DFT results

At the LAK on r2SCAN geometries level, an O vacancy holding one H (charge 0; as H on metal; the missing O was bonded to 1 In, 2 Ga and 1 Zn; nearest metals Ga at 1.7 Å, Ga at 1.9 Å, Zn at 1.9 Å, In at 2.6 Å and Ga at 3.2 Å) in non-crystalline In–Ga–Zn oxide with [In]:[Ga]:[Zn] = 1:3:6 (remark: not checked against measurements; a learned potential made the glass; this form is never the stable one in HSE06) shows a standard deviation of the whole ESR pattern from In, Ga and H hyperfine splittings of 68.7 mT, a standard deviation of the whole ESR pattern from In, Ga and H hyperfine splittings (without the nucleus that adds most) of 43.6 mT and a participation ratio of the spin (as a share of a cell of about 150 atoms) of 0.055.

According to HSE06 on r2SCAN geometries, a Ga atom (bonded to 5 O at 1.83 to 2.15 Å) (the higher in coupling of 2 such) in amorphous Ga2O3 (a-Ga2O3) (melt-quench model no. 2, without defects) (remark: such values missed their lab check; a learned potential made the glass; the sign means little, as η is near 1) has a quadrupole coupling C_Q of ⁷¹Ga of 12.6 MHz.

According to DFT-r2SCAN, C40 Ge2Nb (DFT-r2SCAN optimised crystal structure) has a mean Fermi velocity of 4.26 ×10⁵ m/s.

According to r2SCAN+rVV10, the reaction O-[C3H9Si]* + Ru(EtCp)2 → O-Ru(EtCp)* + [C3H9Si]EtCp (Ru(EtCp)2 = bis(ethylcyclopentadienyl)ruthenium) at a full inhibitor layer of (dimethylamino)trimethylsilane (bound by SiMe3(NMe2) + H* → SiC3H9* + C2H7N; 2.8 per nm²), less one molecule per cell, on a-SiO2 with a surface OH coverage of 4.1 per nm² (A = 1.45 nm² per cell) (remark: not checked against measurements; a higher saddle may lie on the way; from a constrained structure, not a true saddle; one patch of a glass that a learned potential made; the slab has a lower form) has a transition-state energy (relative to the separated reactants) of 3.09 eV and an activation barrier (from the adsorbed state) of 3.85 eV.